Calculations on the reaction O-HfI3* + H2O + H2O → O-HfI2(OH)* + HI + H2O (co-reactant's ligand exchange; following O-H* + HfI4 → O-HfI3* + HI; the grafted Hf is bonded to one O and one OH of the surface) on α-cristobalite SiO2(101) with 4.9 single silanols per nm² (1.63 nm² cell) with r2SCAN+rVV10 yield a r(Hf-O), bond formed, in the product geometry of 1.97 angstrom.

With r2SCAN+rVV10, we obtain for the reaction HfCp2Cl2 → Hf(C5H5)2Cl* + Cl* (HfCp2Cl2 = dichlorobis(cyclopentadienyl)hafnium) on amorphous WO3 with 4.1 OH per nm² (a model of tungsten's native oxide) (1.46 nm² cell) (remark: one patch of a glass that a learned potential made) a d_Hf-O (new bond, product state) of 2.06 angstrom and a d_Cl-W (new bond, product state) of 2.41 angstrom.

With r2SCAN+rVV10, we obtain for the reaction O-H* + (O)2Hf(NMe2)2* → (O)3Hf(NMe2)* + HNMe2 (later ligand exchange; following O-H* + Hf(NMe2)4 → O-Hf(NMe2)3* + HNMe2 and then O-H* + O-Hf(NMe2)3* → (O)2Hf(NMe2)2* + HNMe2; the grafted Hf is bonded to three O of the surface) on hydroxylated (001) surface of monoclinic HfO2, bearing 7.6 bridging OH groups per square nanometre (cell cross-section 1.06 nm² parallel to the surface) (remark: may be largely strain) a r(Hf-O), bond formed, in the product geometry of 1.94 angstrom.

Calculations on the reaction O-H* + HfCl4 → O-HfCl3* + HCl (first ligand exchange) on Si(111), with one OH on each top Si atom (cell cross-section 1.15 nm² parallel to the surface) with r2SCAN+rVV10 yield a r(Hf-O), bond formed, in the product geometry of 1.96 angstrom.